First-principles data

PET-OMat-S (machine-learned potential) predicts that Ti4FeCo3 in I4/mmm, no. 139 (I4/mmm ordering, 50% unlike pairs) has a compression modulus of 157 GPa.
MACE-MPA-0 (machine-learned potential) predicts that ZrW2TaC4 in C2/m has a compression modulus of 283 GPa.
PET-MAD-S 1.6 (machine-learned potential) predicts that CaMg3Ti4N8 in P1, no. 1 has a compression modulus of 121 GPa.
SevenNet-0 (machine-learned potential) predicts that antiperovskite Yb3AlC in Pm-3m, no. 221 has a compression modulus of 34 GPa.
GGA-PBEsol gives LiGeNO in Pmmn, no. 59 a compression modulus of 142 GPa.
PET-OMat-S (machine-learned potential) gives Sc2MnAgC in P4/mmm (remark: not the ground state) a compression modulus of 96 GPa.
PET-OMAD-S (machine-learned potential) gives IrRh6In in P4/mmm, no. 123 a compression modulus of 255 GPa.
r²SCAN gives ZnAt2 in I-42d, no. 122 a compression modulus of 9 GPa.
GGA-PBEsol gives ScNbO4 (scandium niobate) in Cmmm, no. 65 a compression modulus of 199 GPa.
SevenNet-0 (machine-learned potential) gives TiNbMn2 in P4/mmm, no. 123 a compression modulus of 218 GPa.
PET-OMat-S (machine-learned potential) gives Ca6Fe2O in Fm-3m, no. 225 a compression modulus of 24 GPa.
MACE-MPA-0 (machine-learned potential) gives Ir2RhCo4Ni in P4/mmm, no. 123 a compression modulus of 242 GPa.
SevenNet-0 (machine-learned potential) gives TaRh3 in P63/mmc, no. 194 (at the lattice parameters of TaCo3) a compression modulus of 1265 GPa.
GGA-PBEsol predicts that RbMg3CdP3 in Pmm2, no. 25 (at the lattice parameters of CsMg3CdP3) has a compression modulus of 27 GPa.
GGA-PBEsol gives In6P2AsSb3 in P3m1 a compression modulus of 50 GPa.
PET-OMAD-S (machine-learned potential) gives Nb3Ta2Mo2 in R-3m a compression modulus of 183 GPa.
PET-MAD-S 1.6+D3(BJ) (machine-learned potential) predicts that Cd2Zn4S3Se3 in P3m1, no. 156 has a compression modulus of 63 GPa.
MACE-MPA-0 (machine-learned potential) predicts that NaZnCdInS4 in P1, no. 1 (P1 ordering, 80% unlike pairs) has a compression modulus of 40 GPa.
PET-OMAD-S (machine-learned potential) predicts that Hg2Cu2S3Te in Cm has a compression modulus of 64 GPa.
SevenNet-l3i5 (machine-learned potential) predicts that BaAl2GeO6 in R-3 has a compression modulus of 106 GPa.
r²SCAN gives IrAsTe in Pmn21, no. 31 a compression modulus of 145 GPa.
PET-OMat-S (machine-learned potential) predicts that OsPd8 in I4/mmm has a compression modulus of 174 GPa.
PET-OMat-S (machine-learned potential) predicts that Co3Ni2Si5 in P4/mmm has a compression modulus of 192 GPa.
vdW-DF2 gives Sr2PdLi in P4/mmm a compression modulus of 23 GPa.